DFT results

| crystal | symmetry | system | functional | remark | result |
|---|---|---|---|---|---|
| tetragonal TiMoC | I$\bar{4}$m2 | (100) slab, 6.3-Å-thick slab | r²SCAN | - | average distance from each atom to its closest neighbor 2.031 Å; vertical distance between the film's topmost and bottommost nuclei 4.543 Å; smallest interatomic separation 1.957 Å |
| orthorhombic WO$_2$F$_2$ | Pmc2$_1$ | sheet, 1-layer | rev-vdW-DF2 | doubtful | average distance from each atom to its closest neighbor 1.820 Å |
| rutile-type IrO$_2$ | - | (001) slab, 6.4-Å-thick slab | PBE | - | average distance from each atom to its closest neighbor 1.915 Å; vertical distance between the film's topmost and bottommost nuclei 4.834 Å; smallest interatomic separation 1.891 Å |
| cubic CoFe | Pm$\bar{3}$m | (110) slab, 15.6-Å-thick slab | LDA | - | average distance from each atom to its closest neighbor 2.369 Å; vertical distance between the film's topmost and bottommost nuclei 13.75 Å; smallest interatomic separation 2.302 Å |
| Ti2NbN3 | I4/mmm | (001) surface, 6.4 Å film | PBEsol | - | average distance from each atom to its closest neighbor 2.076 Å; vertical distance between the film's topmost and bottommost nuclei 4.471 Å; smallest interatomic separation 2.005 Å |
| rhombohedral PtTe | R$\bar{3}$m | sheet, layer count 4 | r2SCAN+rVV10 | - | average distance from each atom to its closest neighbor 2.603 Å; thickness d from the bottommost to the topmost atom 24.25 Å; average interlayer spacing 6.761 Å |
| orthorhombic TiPtSi$_2$ | Pmn2$_1$ | (100) slab, 4.0-Å-thick slab | PBE | - | average distance from each atom to its closest neighbor 2.469 Å; vertical distance between the film's topmost and bottommost nuclei 2.296 Å; smallest interatomic separation 2.437 Å |
| Li2VO3 | Cc | (010) surface, 4.2 Å film | PBE | - | average distance from each atom to its closest neighbor 1.790 Å; vertical distance between the film's topmost and bottommost nuclei 4.035 Å; smallest interatomic separation 1.713 Å |
| monoclinic InSc$_2$BN$_4$ | Cm | (010) slab, 8.6-Å-thick slab | PBEsol | - | average distance from each atom to its closest neighbor 1.770 Å; vertical distance between the film's topmost and bottommost nuclei 7.130 Å; smallest interatomic separation 1.455 Å |
| monoclinic Cu$_3$In$_2$AlO$_6$ | C2/m | (100) slab, 5.1-Å-thick slab | PBEsol | - | average distance from each atom to its closest neighbor 1.897 Å; vertical distance between the film's topmost and bottommost nuclei 3.406 Å; smallest interatomic separation 1.817 Å |
| RuRhAl2 | P4/mmm | (110) surface, 4.2 Å film | PBEsol | - | average distance from each atom to its closest neighbor 2.544 Å; vertical distance between the film's topmost and bottommost nuclei 2.104 Å; smallest interatomic separation 2.543 Å |
| tetragonal LaBC | I4mm | (100) slab, 8.0-Å-thick slab | r²SCAN | - | average distance from each atom to its closest neighbor 1.834 Å; vertical distance between the film's topmost and bottommost nuclei 5.726 Å; smallest interatomic separation 1.420 Å |